- cubic diamond (carbon), complex formed by interstitial H and a substitutional S dopant, net spin 0 μB at charge +1 and 1 μB at charge 0: r2SCAN (remark: the carrier changes its orbital on the way; such barriers missed their lab check, and real ones can be far lower) Marcus barrier for conduction-band electron capture by the +1 charge state 0.20 eV